Calculated properties

Ca₃AuSn₃Ge₂ in P31m, neutral missing Sn atom, 27 atoms per supercell by HSE06 -> density of states within about 0.4 eV of the Fermi level 0.306 states/eV per atom
ScMoB₂ in Amm2, neutral missing Mo atom, 28 atoms per supercell by r2SCAN -> density of states within about 0.4 eV of the Fermi level 0.472 states/eV per atom
Ba₂PtCu in R3m, Ba-site K (site 1 of 2), 1 of 14 replaced by PBEsol -> density of states within about 0.4 eV of the Fermi level 0.704 states/eV per atom
ordered NbAs₀.₅P₀.₅ in Cm, Nb-site Hf (site 3 of 6), Hf doping level: 16.7% by LAK -> density of states within about 0.4 eV of the Fermi level 0.435 states/eV per atom
Co₂HfSi₂ in I4/mmm, Hf-site Bi, 1 of 5 replaced by HSEsol -> density of states within about 0.4 eV of the Fermi level 0.302 states/eV per atom
Nb3W2Mo in P4mm by vdW-DF-C09 -> density of states within about 0.4 eV of the Fermi level 0.671 states/eV per atom
TiV₅W₂ in I4/mmm, Ti-site Ta, 1 of 4 replaced by LDA -> density of states within about 0.4 eV of the Fermi level 1.388 states/eV per atom
L11 PtCu, Cu-site Bi, 1 of 16 replaced by HSE06 -> density of states within about 0.4 eV of the Fermi level 0.348 states/eV per atom
Pd8In2Bi in Cmmm, Cd substituting for In, 1 in 6 by r2SCAN -> density of states within about 0.4 eV of the Fermi level 0.448 states/eV per atom
La₂ScPd₄Sb₃ in C222, La-site Y, 1 of 6 replaced by rMS-RPBEl -> density of states within about 0.4 eV of the Fermi level 0.487 states/eV per atom
AgIn4Bi in Pm, Pb substituting for In (site 3 of 4), 12.5% Pb by HISS -> density of states within about 0.4 eV of the Fermi level 0.365 states/eV per atom
NiAu3 in I4/mmm, Pd substituting for Au (site 3 of 3), 8.33% Pd by PBEsol (remark: doubtful) -> density of states within about 0.4 eV of the Fermi level 1.013 states/eV per atom, net spin moment of the cell 0.239 μB